Calculations on a Ga atom (bonded to 4 O; 3.84 Å from the defect) at an O vacancy (charge 0; the missing O was bonded to 1 In and 2 Ga; nearest metals In at 1.6 Å, Ga at 1.6 Å, Ga at 2.5 Å, Ga at 3.3 Å and Ga at 3.6 Å) in InGaZnO4 in a low-density amorphous state at 4.75 g/cm³ with r²SCAN (remark: not checked against measurements; a learned potential made the glass; includes a lasting rearrangement of the glass; with the core hole its sign may differ) yield a Ga 1s binding energy shift without final-state effects, relative to the Ga average in the defect-free film of -0.13 eV and an initial-state Ga 1s core-level shift (CLS) from the same atom's binding energy in the pristine structure of -0.51 eV.